First-principles data

| crystal | system | functional | remark | net Ru GPC at 200 °C [atoms/nm²] |
|---|---|---|---|---|
| thermal ALD of Ru on Ru(0001) from RuH2(PF3)4, then NH3, then H2 | doses: 10 Pa for 2 s then 100 Pa for 10 s then 100 Pa for 10 s, with 5 s purges | a mean-field microkinetic model on r2SCAN+rVV10//rev-vdW-DF2 (worse than guessing on published processes) | this model missed its lab check; unlimited, CVD-like growth from an endless supply of gas; not yet steady | 0.15 |